Calculated properties

* FeAlTiO5 in Cmc2_1, #36, gap: HSE06, wavelength: 589, thickness: 500: r²SCAN+U with independent particles and HSE06's gap absorption coefficient at 589 nm 0.00 per μm, maximum theoretical power conversion efficiency (PCE) of a solar absorber layer 500 nm thick 0.1 %, ε∞ (IPA) 4.27, Abbe number 21.1
* cesium hexachlororhenate(IV) in Fm-3m, #225, gap: HSE06, wavelength: 589, thickness: 500: r²SCAN+rVV10 with independent particles and HSE06's gap absorption coefficient at 589 nm 0.00 per μm, maximum theoretical power conversion efficiency (PCE) of a solar absorber layer 500 nm thick 1.2 %, ε∞ (IPA) 3.38, Abbe number 22.5
* K3V3O8 in P-3m1, #164, gap: own, wavelength: 589, thickness: 500: r²SCAN+U with independent particles and r²SCAN+U's gap absorption coefficient at 589 nm 0.01 per μm, maximum theoretical power conversion efficiency (PCE) of a solar absorber layer 500 nm thick 16.1 %, ε∞ (IPA) 4.48